First-principles data

MgCd₃S₄ (#115)
functional: r²SCAN
frequency of the lowest Γ-point optical mode (negative values denote imaginary frequencies): 48.58 cm^-1
average lattice thermal conductivity at room temperature: 8.999 W/(m K)
κ_ph(300 K) perpendicular to the c axis: 9.806 W/(m K)
average κ_L at room temperature (isotopically pure): 9.272 W/(m K)

W₂S₃Te (#156), under uniaxial strain of +2% in the [11-20] direction, other dimensions fixed
functional: rVV10
frequency of the lowest Γ-point optical mode (negative values denote imaginary frequencies): 21.71 cm^-1

MgYCu2 (Fm-3m)
functional: GGA-PBEsol
frequency of the lowest Γ-point optical mode (negative values denote imaginary frequencies): 83.69 cm^-1
electron mean free path λ (300 K): 3.898 nm

Ca₅MgS₆ (#12)
functional: SevenNet-0 (machine-learned potential)
frequency of the lowest Γ-point optical mode (negative values denote imaginary frequencies): 104.4 cm^-1